Relaxed structures from a DFT study of Ir(CH3C(O)CHC(CH2)O)(CO)2 adsorbed on Ir(100)

They can include metastable forms and reference structures, such as a clean host or a free molecule. Learned potentials proposed many of the starting structures, and made any amorphous part.

A slab (C7H6Ir126O4), relaxed in rev-vdW-DF2 with the first 75 atoms held:
143
Lattice="13.643 0 0 0 13.643 0 0 0 25" pbc="T T F"
Ir 0 0 6
Ir 2.729 0 6
Ir 5.457 0 6
Ir 8.186 0 6
Ir 10.914 0 6
Ir 0 2.729 6
Ir 2.729 2.729 6
Ir 5.457 2.729 6
Ir 8.186 2.729 6
Ir 10.914 2.729 6
Ir 0 5.457 6
Ir 2.729 5.457 6
Ir 5.457 5.457 6
Ir 8.186 5.457 6
Ir 10.914 5.457 6
Ir 0 8.186 6
Ir 2.729 8.186 6
Ir 5.457 8.186 6
Ir 8.186 8.186 6
Ir 10.914 8.186 6
Ir 0 10.914 6
Ir 2.729 10.914 6
Ir 5.457 10.914 6
Ir 8.186 10.914 6
Ir 10.914 10.914 6
Ir 1.364 1.364 7.929
Ir 4.093 1.364 7.929
Ir 6.822 1.364 7.929
Ir 9.55 1.364 7.929
Ir 12.279 1.364 7.929
Ir 1.364 4.093 7.929
Ir 4.093 4.093 7.929
Ir 6.822 4.093 7.929
Ir 9.55 4.093 7.929
Ir 12.279 4.093 7.929
Ir 1.364 6.822 7.929
Ir 4.093 6.822 7.929
Ir 6.822 6.822 7.929
Ir 9.55 6.822 7.929
Ir 12.279 6.822 7.929
Ir 1.364 9.55 7.929
Ir 4.093 9.55 7.929
Ir 6.822 9.55 7.929
Ir 9.55 9.55 7.929
Ir 12.279 9.55 7.929
Ir 1.364 12.279 7.929
Ir 4.093 12.279 7.929
Ir 6.822 12.279 7.929
Ir 9.55 12.279 7.929
Ir 12.279 12.279 7.929
Ir 0 0 9.859
Ir 2.729 0 9.859
Ir 5.457 0 9.859
Ir 8.186 0 9.859
Ir 10.914 0 9.859
Ir 0 2.729 9.859
Ir 2.729 2.729 9.859
Ir 5.457 2.729 9.859
Ir 8.186 2.729 9.859
Ir 10.914 2.729 9.859
Ir 0 5.457 9.859
Ir 2.729 5.457 9.859
Ir 5.457 5.457 9.859
Ir 8.186 5.457 9.859
Ir 10.914 5.457 9.859
Ir 0 8.186 9.859
Ir 2.729 8.186 9.859
Ir 5.457 8.186 9.859
Ir 8.186 8.186 9.859
Ir 10.914 8.186 9.859
Ir 0 10.914 9.859
Ir 2.729 10.914 9.859
Ir 5.457 10.914 9.859
Ir 8.186 10.914 9.859
Ir 10.914 10.914 9.859
Ir 1.348 1.347 11.818
Ir 4.097 1.363 11.814
Ir 6.814 1.378 11.828
Ir 9.55 1.365 11.806
Ir 12.295 1.371 11.849
Ir 1.367 4.08 11.82
Ir 4.09 4.08 11.81
Ir 6.812 4.106 11.83
Ir 9.548 4.094 11.805
Ir 12.288 4.09 11.819
Ir 1.356 6.836 11.793
Ir 4.103 6.821 11.807
Ir 6.823 6.821 11.814
Ir 9.548 6.825 11.803
Ir 12.272 6.825 11.805
Ir 1.364 9.544 11.805
Ir 4.095 9.547 11.804
Ir 6.825 9.549 11.806
Ir 9.549 9.549 11.806
Ir 12.273 9.55 11.805
Ir 1.362 12.278 11.81
Ir 4.086 12.283 11.815
Ir 6.822 12.275 11.803
Ir 9.55 12.275 11.8
Ir 12.284 12.285 11.818
Ir 8.211 2.731 13.63
Ir 10.9 2.734 13.629
Ir 2.71 5.491 13.622
Ir 8.195 5.467 13.632
Ir 10.91 5.461 13.627
Ir 13.639 5.49 13.618
Ir 2.727 8.189 13.623
Ir 5.463 8.19 13.625
Ir 8.189 8.187 13.63
Ir 10.911 8.186 13.628
Ir 13.637 8.187 13.626
Ir 2.727 10.898 13.625
Ir 5.46 10.902 13.626
Ir 8.187 10.914 13.627
Ir 10.91 10.914 13.627
Ir 13.641 10.888 13.621
Ir 5.472 13.607 13.62
Ir 8.193 13.638 13.625
Ir 10.893 13.641 13.627
Ir 2.743 2.798 13.673
Ir 13.629 2.788 13.724
Ir 5.45 5.489 13.675
Ir 2.759 13.562 13.67
Ir 13.614 13.586 13.704
Ir 5.511 2.666 13.77
O 2.324 1.312 15.277
Ir 4.105 4.18 15.537
C 1.023 1.311 15.61
C 0.352 0.045 15.803
C 5.317 2.529 15.767
C 0.352 2.584 15.86
H 1.013 12.865 16.094
H 12.987 2.456 16.275
H 13.058 0.088 16.366
C 1.035 3.736 16.483
O 5.671 1.9 16.698
O 2.273 3.834 16.664
H 12.782 4.79 16.655
C 4.969 5.225 16.825
H 0.615 5.793 16.896
C 0.157 4.809 17.066
O 5.516 5.882 17.602
H 0.103 4.653 18.158

A slab (C7H6Ir126O4), relaxed in rev-vdW-DF2 with the first 75 atoms held:
143
Lattice="13.643 0 0 0 13.643 0 0 0 25" pbc="T T F"
Ir 0 0 6
Ir 2.729 0 6
Ir 5.457 0 6
Ir 8.186 0 6
Ir 10.914 0 6
Ir 0 2.729 6
Ir 2.729 2.729 6
Ir 5.457 2.729 6
Ir 8.186 2.729 6
Ir 10.914 2.729 6
Ir 0 5.457 6
Ir 2.729 5.457 6
Ir 5.457 5.457 6
Ir 8.186 5.457 6
Ir 10.914 5.457 6
Ir 0 8.186 6
Ir 2.729 8.186 6
Ir 5.457 8.186 6
Ir 8.186 8.186 6
Ir 10.914 8.186 6
Ir 0 10.914 6
Ir 2.729 10.914 6
Ir 5.457 10.914 6
Ir 8.186 10.914 6
Ir 10.914 10.914 6
Ir 1.364 1.364 7.929
Ir 4.093 1.364 7.929
Ir 6.822 1.364 7.929
Ir 9.55 1.364 7.929
Ir 12.279 1.364 7.929
Ir 1.364 4.093 7.929
Ir 4.093 4.093 7.929
Ir 6.822 4.093 7.929
Ir 9.55 4.093 7.929
Ir 12.279 4.093 7.929
Ir 1.364 6.822 7.929
Ir 4.093 6.822 7.929
Ir 6.822 6.822 7.929
Ir 9.55 6.822 7.929
Ir 12.279 6.822 7.929
Ir 1.364 9.55 7.929
Ir 4.093 9.55 7.929
Ir 6.822 9.55 7.929
Ir 9.55 9.55 7.929
Ir 12.279 9.55 7.929
Ir 1.364 12.279 7.929
Ir 4.093 12.279 7.929
Ir 6.822 12.279 7.929
Ir 9.55 12.279 7.929
Ir 12.279 12.279 7.929
Ir 0 0 9.859
Ir 2.729 0 9.859
Ir 5.457 0 9.859
Ir 8.186 0 9.859
Ir 10.914 0 9.859
Ir 0 2.729 9.859
Ir 2.729 2.729 9.859
Ir 5.457 2.729 9.859
Ir 8.186 2.729 9.859
Ir 10.914 2.729 9.859
Ir 0 5.457 9.859
Ir 2.729 5.457 9.859
Ir 5.457 5.457 9.859
Ir 8.186 5.457 9.859
Ir 10.914 5.457 9.859
Ir 0 8.186 9.859
Ir 2.729 8.186 9.859
Ir 5.457 8.186 9.859
Ir 8.186 8.186 9.859
Ir 10.914 8.186 9.859
Ir 0 10.914 9.859
Ir 2.729 10.914 9.859
Ir 5.457 10.914 9.859
Ir 8.186 10.914 9.859
Ir 10.914 10.914 9.859
Ir 1.362 1.366 11.803
Ir 4.085 1.365 11.795
Ir 6.817 1.379 11.794
Ir 9.552 1.369 11.799
Ir 12.281 1.363 11.802
Ir 1.364 4.087 11.808
Ir 4.089 4.091 11.805
Ir 6.833 4.103 11.824
Ir 9.557 4.1 11.826
Ir 12.28 4.09 11.81
Ir 1.366 6.818 11.8
Ir 4.083 6.819 11.801
Ir 6.823 6.822 11.81
Ir 9.539 6.819 11.806
Ir 12.283 6.81 11.798
Ir 9.554 9.539 11.822
Ir 1.364 9.55 11.804
Ir 4.1 9.569 11.829
Ir 6.808 9.562 11.806
Ir 12.278 9.565 11.819
Ir 1.364 12.281 11.806
Ir 4.11 12.262 11.836
Ir 6.819 12.28 11.815
Ir 9.548 12.255 11.834
Ir 12.266 12.273 11.831
Ir 0.003 0.003 13.628
Ir 2.725 0.002 13.626
Ir 5.452 0.04 13.618
Ir 8.186 0.033 13.611
Ir 10.914 0.022 13.626
Ir 0.001 2.723 13.63
Ir 2.729 2.724 13.626
Ir 5.451 2.728 13.625
Ir 8.185 2.71 13.625
Ir 10.922 2.719 13.63
Ir 0.006 5.453 13.622
Ir 2.72 5.458 13.624
Ir 5.426 5.454 13.62
Ir 0.01 8.183 13.622
Ir 2.723 8.185 13.626
Ir 5.443 8.16 13.612
Ir 10.945 8.165 13.604
Ir 0.012 10.914 13.63
Ir 2.702 10.916 13.635
Ir 10.96 5.44 13.659
Ir 8.194 8.158 13.677
Ir 5.428 10.907 13.716
Ir 10.922 10.912 13.72
Ir 8.173 10.998 13.741
Ir 8.132 5.413 13.773
Ir 9.64 6.774 15.557
C 8.193 9.885 15.644
O 6.006 10.88 15.648
C 7.974 5.567 15.744
C 7.344 11.103 15.737
H 7.594 8.972 15.829
C 10.63 10.757 15.86
C 9.595 9.736 16.06
H 10.333 11.775 16.131
H 11.573 10.464 16.335
H 7.067 13.134 16.336
O 9.959 8.602 16.551
O 7.365 5.221 16.694
C 7.648 12.257 16.659
H 8.707 12.525 16.698
C 10.629 5.809 16.824
O 11.244 5.187 17.576
H 7.313 11.98 17.674

A slab (C7H6Ir126O4), relaxed in rev-vdW-DF2 with the first 75 atoms held:
143
Lattice="13.643 0 0 0 13.643 0 0 0 25" pbc="T T F"
Ir 0 0 6
Ir 2.729 0 6
Ir 5.457 0 6
Ir 8.186 0 6
Ir 10.914 0 6
Ir 0 2.729 6
Ir 2.729 2.729 6
Ir 5.457 2.729 6
Ir 8.186 2.729 6
Ir 10.914 2.729 6
Ir 0 5.457 6
Ir 2.729 5.457 6
Ir 5.457 5.457 6
Ir 8.186 5.457 6
Ir 10.914 5.457 6
Ir 0 8.186 6
Ir 2.729 8.186 6
Ir 5.457 8.186 6
Ir 8.186 8.186 6
Ir 10.914 8.186 6
Ir 0 10.914 6
Ir 2.729 10.914 6
Ir 5.457 10.914 6
Ir 8.186 10.914 6
Ir 10.914 10.914 6
Ir 1.364 1.364 7.929
Ir 4.093 1.364 7.929
Ir 6.822 1.364 7.929
Ir 9.55 1.364 7.929
Ir 12.279 1.364 7.929
Ir 1.364 4.093 7.929
Ir 4.093 4.093 7.929
Ir 6.822 4.093 7.929
Ir 9.55 4.093 7.929
Ir 12.279 4.093 7.929
Ir 1.364 6.822 7.929
Ir 4.093 6.822 7.929
Ir 6.822 6.822 7.929
Ir 9.55 6.822 7.929
Ir 12.279 6.822 7.929
Ir 1.364 9.55 7.929
Ir 4.093 9.55 7.929
Ir 6.822 9.55 7.929
Ir 9.55 9.55 7.929
Ir 12.279 9.55 7.929
Ir 1.364 12.279 7.929
Ir 4.093 12.279 7.929
Ir 6.822 12.279 7.929
Ir 9.55 12.279 7.929
Ir 12.279 12.279 7.929
Ir 0 0 9.859
Ir 2.729 0 9.859
Ir 5.457 0 9.859
Ir 8.186 0 9.859
Ir 10.914 0 9.859
Ir 0 2.729 9.859
Ir 2.729 2.729 9.859
Ir 5.457 2.729 9.859
Ir 8.186 2.729 9.859
Ir 10.914 2.729 9.859
Ir 0 5.457 9.859
Ir 2.729 5.457 9.859
Ir 5.457 5.457 9.859
Ir 8.186 5.457 9.859
Ir 10.914 5.457 9.859
Ir 0 8.186 9.859
Ir 2.729 8.186 9.859
Ir 5.457 8.186 9.859
Ir 8.186 8.186 9.859
Ir 10.914 8.186 9.859
Ir 0 10.914 9.859
Ir 2.729 10.914 9.859
Ir 5.457 10.914 9.859
Ir 8.186 10.914 9.859
Ir 10.914 10.914 9.859
Ir 1.363 1.367 11.803
Ir 4.086 1.365 11.798
Ir 6.818 1.372 11.797
Ir 9.555 1.371 11.799
Ir 12.283 1.365 11.803
Ir 1.362 4.089 11.809
Ir 4.091 4.091 11.808
Ir 6.836 4.104 11.833
Ir 9.555 4.101 11.835
Ir 12.276 4.095 11.819
Ir 1.367 6.822 11.803
Ir 4.082 6.819 11.805
Ir 6.813 6.817 11.8
Ir 9.549 6.807 11.79
Ir 12.284 6.811 11.803
Ir 9.554 9.546 11.808
Ir 1.364 9.554 11.808
Ir 4.099 9.567 11.829
Ir 6.789 9.57 11.796
Ir 12.274 9.567 11.826
Ir 1.365 12.282 11.811
Ir 4.111 12.269 11.833
Ir 6.823 12.276 11.826
Ir 9.556 12.268 11.831
Ir 12.269 12.272 11.836
Ir 0.003 0.006 13.631
Ir 2.729 0.003 13.628
Ir 5.459 0.038 13.62
Ir 8.184 0.013 13.621
Ir 10.912 0.027 13.626
Ir 0.002 2.726 13.631
Ir 2.729 2.727 13.628
Ir 5.452 2.728 13.626
Ir 8.187 2.697 13.631
Ir 10.922 2.721 13.634
Ir 0.006 5.457 13.627
Ir 2.718 5.457 13.626
Ir 5.427 5.46 13.622
Ir 0.009 8.186 13.624
Ir 2.725 8.186 13.63
Ir 5.452 8.171 13.621
Ir 8.191 8.158 13.604
Ir 10.938 8.178 13.604
Ir 0.014 10.916 13.635
Ir 2.711 10.916 13.635
Ir 8.183 10.89 13.643
Ir 10.946 5.459 13.674
Ir 5.438 10.894 13.741
Ir 10.907 10.925 13.731
Ir 8.138 5.416 13.779
Ir 9.591 6.911 15.546
C 8.023 5.554 15.746
H 7.424 9.328 15.724
C 8.011 10.271 15.694
O 5.924 11.381 15.78
C 10.508 10.942 15.879
C 9.419 9.985 16.082
H 10.23 11.985 16.078
C 7.129 11.332 16.194
H 11.428 10.641 16.392
O 9.698 8.808 16.512
O 7.482 5.171 16.721
C 10.661 6.049 16.827
H 8.171 13.088 16.767
C 7.542 12.313 17.242
O 11.336 5.501 17.586
H 6.658 12.806 17.662
H 8.138 11.832 18.031

A slab (C7H6Ir126O4), relaxed in rev-vdW-DF2 with the first 75 atoms held:
143
Lattice="13.643 0 0 0 13.643 0 0 0 25" pbc="T T F"
Ir 0 0 6
Ir 2.729 0 6
Ir 5.457 0 6
Ir 8.186 0 6
Ir 10.914 0 6
Ir 0 2.729 6
Ir 2.729 2.729 6
Ir 5.457 2.729 6
Ir 8.186 2.729 6
Ir 10.914 2.729 6
Ir 0 5.457 6
Ir 2.729 5.457 6
Ir 5.457 5.457 6
Ir 8.186 5.457 6
Ir 10.914 5.457 6
Ir 0 8.186 6
Ir 2.729 8.186 6
Ir 5.457 8.186 6
Ir 8.186 8.186 6
Ir 10.914 8.186 6
Ir 0 10.914 6
Ir 2.729 10.914 6
Ir 5.457 10.914 6
Ir 8.186 10.914 6
Ir 10.914 10.914 6
Ir 1.364 1.364 7.929
Ir 4.093 1.364 7.929
Ir 6.822 1.364 7.929
Ir 9.55 1.364 7.929
Ir 12.279 1.364 7.929
Ir 1.364 4.093 7.929
Ir 4.093 4.093 7.929
Ir 6.822 4.093 7.929
Ir 9.55 4.093 7.929
Ir 12.279 4.093 7.929
Ir 1.364 6.822 7.929
Ir 4.093 6.822 7.929
Ir 6.822 6.822 7.929
Ir 9.55 6.822 7.929
Ir 12.279 6.822 7.929
Ir 1.364 9.55 7.929
Ir 4.093 9.55 7.929
Ir 6.822 9.55 7.929
Ir 9.55 9.55 7.929
Ir 12.279 9.55 7.929
Ir 1.364 12.279 7.929
Ir 4.093 12.279 7.929
Ir 6.822 12.279 7.929
Ir 9.55 12.279 7.929
Ir 12.279 12.279 7.929
Ir 0 0 9.859
Ir 2.729 0 9.859
Ir 5.457 0 9.859
Ir 8.186 0 9.859
Ir 10.914 0 9.859
Ir 0 2.729 9.859
Ir 2.729 2.729 9.859
Ir 5.457 2.729 9.859
Ir 8.186 2.729 9.859
Ir 10.914 2.729 9.859
Ir 0 5.457 9.859
Ir 2.729 5.457 9.859
Ir 5.457 5.457 9.859
Ir 8.186 5.457 9.859
Ir 10.914 5.457 9.859
Ir 0 8.186 9.859
Ir 2.729 8.186 9.859
Ir 5.457 8.186 9.859
Ir 8.186 8.186 9.859
Ir 10.914 8.186 9.859
Ir 0 10.914 9.859
Ir 2.729 10.914 9.859
Ir 5.457 10.914 9.859
Ir 8.186 10.914 9.859
Ir 10.914 10.914 9.859
Ir 1.363 1.373 11.805
Ir 4.095 1.366 11.8
Ir 6.831 1.356 11.806
Ir 9.553 1.366 11.81
Ir 12.281 1.362 11.805
Ir 1.394 4.111 11.841
Ir 4.09 4.11 11.831
Ir 6.822 4.086 11.802
Ir 9.549 4.093 11.813
Ir 12.287 4.086 11.794
Ir 1.367 6.822 11.82
Ir 4.094 6.823 11.828
Ir 6.833 6.816 11.815
Ir 9.547 6.821 11.823
Ir 12.28 6.823 11.798
Ir 1.362 9.545 11.806
Ir 6.824 9.548 11.822
Ir 4.09 9.563 11.801
Ir 9.552 9.552 11.808
Ir 12.276 9.558 11.794
Ir 1.36 12.284 11.801
Ir 4.101 12.282 11.819
Ir 6.813 12.277 11.826
Ir 9.548 12.278 11.807
Ir 12.276 12.285 11.806
Ir 0.002 0.002 13.626
Ir 2.728 0.011 13.624
Ir 5.457 0.015 13.634
Ir 0.002 2.731 13.629
Ir 2.733 2.706 13.639
Ir 5.46 2.712 13.626
Ir 8.189 2.715 13.628
Ir 10.926 2.723 13.625
Ir 5.471 5.403 13.64
Ir 10.964 5.45 13.614
Ir 13.63 5.454 13.622
Ir 10.916 8.194 13.622
Ir 13.609 8.195 13.617
Ir 2.702 10.948 13.604
Ir 8.199 10.917 13.626
Ir 10.916 10.916 13.627
Ir 13.632 10.918 13.623
Ir 8.19 13.638 13.63
Ir 10.913 13.642 13.627
Ir 2.75 5.454 13.721
Ir 5.435 8.203 13.691
Ir 8.184 8.202 13.665
Ir 2.668 8.253 13.718
Ir 5.445 10.896 13.694
Ir 8.281 5.427 13.766
C 8.615 5.913 15.649
Ir 6.69 6.631 15.604
O 3.157 6.06 15.657
C 3.379 8.526 15.739
C 4.867 8.754 15.729
C 5.29 10.202 15.712
C 2.646 7.276 15.852
H 0.66 6.522 16.241
H 2.827 9.361 16.191
H 6.282 10.307 16.17
H 4.559 10.871 16.195
O 9.398 5.872 16.535
C 1.35 7.29 16.624
O 5.552 7.946 16.591
H 0.858 8.271 16.608
C 6.212 5.277 16.805
O 5.899 4.402 17.484
H 1.593 7.035 17.671
